Calculated properties

- NiNbAs (No. 62): GGA-PBE bulk elastic modulus 189 GPa
- GaTaTiC (No. 160): r²SCAN bulk elastic modulus 183 GPa
- CsPSO6 (No. 11): r2SCAN+rVV10 bulk elastic modulus 42 GPa
- MoTiC2 (No. 166): r²SCAN bulk elastic modulus 310 GPa
- ReCsON2 (No. 57): r²SCAN bulk elastic modulus 26 GPa
- InScY (No. 62), spin-unpolarized: r²SCAN bulk elastic modulus 59 GPa
- Zr3Be5Zn (Cm): r²SCAN bulk elastic modulus 121 GPa
- VSiN2 (No. 166), spin-unpolarized: r²SCAN bulk elastic modulus 312 GPa